Calculated properties

## PuO(OH) (P21/m)
r2SCAN shifted to the HSE06 gap results
long-wavelength refractive index: 2.02
ion-clamped dielectric constant: 4.09
RI at 589 nm: 2.09
Δn(λ → ∞): 0.101
birefringence Δn at 589 nm: 0.136
Abbe no.: 15

## VMo2Si (Ama2)
r²SCAN results
plasma frequency: 4.29 eV
√⟨v_F²⟩: 4.64 ×10⁵ m/s
resistivity–mean free path product (ρλ): 12.6 ×10⁻¹⁶ Ω m²
minimum plasma frequency: 4.11 eV
Drude plasma energy (maximum over directions): 4.59 eV
ρ × λ (best axis): 11.1 ×10⁻¹⁶ Ω m²

## LiFeMoO$_4$Cl (P2$_1$/m)
r2SCAN+U results
V$_{zz}$(Li): 0.099 ×10²¹ V/m²
Li quadrupolar asymmetry parameter η$_Q$: 0.77
abs(C$_Q$) for Li: 0.096 MHz
highest Li NQR frequency: 0.052 MHz
V$_{zz}$(Fe): 14.8 ×10²¹ V/m²
Fe quadrupolar asymmetry parameter η$_Q$: 0.35

## tetragonal ZrOS (P4/nmm)
r²SCAN results
V$_{zz}$(Zr): -0.79 ×10²¹ V/m²
Zr quadrupolar asymmetry parameter η$_Q$: 0.00
abs(C$_Q$) for Zr: 3.35 MHz
highest Zr NQR frequency: 1.01 MHz
V$_{zz}$(O): 2.02 ×10²¹ V/m²
O quadrupolar asymmetry parameter η$_Q$: 0.00